Formula & Space group & Method & Result \\
\hline
ZrTiS4 & P-3m1 & HSE06+D3 & theoretical minimum direct energy gap 1.04 eV; theoretical band gap including spin-orbit coupling 0.76 eV; crystal density 3.77 g/cm^3; E$_{hull}$ (compound itself excluded from the hull) 34 meV/atom \\
NaCl-type LaP & - & HSE06 & theoretical minimum direct energy gap 0.49 eV \\